Computed values

[PET-OMat-S (machine-learned potential)] MoRhCo6 (space group P4/mmm): lowest zone-center optical phonon frequency (negative if imaginary) = 140.2 cm-1
[PET-OMat-S (machine-learned potential)] MnBi2O6 (space group P-31m) (remark: not the ground state): lowest zone-center optical phonon frequency (negative if imaginary) = 62.64 cm-1